First-principles data

When the reaction O-SiMe3* + ZnEt2 → O-ZnEt* + SiMe3Et (inhibitor's displacement; following O-H* + SiMe3(NMe2) → O-SiMe3* + HNMe2; the grafted Si is bonded to one O of the surface) on hydroxylated α-Al2O3(0001) with 15.3 bridging OH/nm² (surface cell area 1.37 nm²) is calculated with r2SCAN+rVV10, the R(Zn-O) in the transition-state geometry, new bond is 2.12 Å, the R(Si-C) in the transition-state geometry, new bond is 3.07 Å, the TS bond length of the Si–O bond that is cleaved is 2.45 Å, the TS bond length of the Zn–C bond that is cleaved is 2.09 Å and the lower limit of the transition-state imaginary frequency is 201 1/cm.